Crystal	Symmetry	Functional	Result
Al6CuCo5	Cmmm, No. 65	PBEsol+DMFT	maximum long-time d-shell magnetic moment in the paramagnetic phase 0.267 Bohr magnetons; largest instantaneous d-shell magnetic moment 1.327 Bohr magnetons; QP mass enhancement 1.468
Fe2CoPdNi4	P4/mmm	SevenNet-0 (machine-learned potential)	lowest ω_opt(Γ) (< 0 if imaginary) 83.02 cm^-1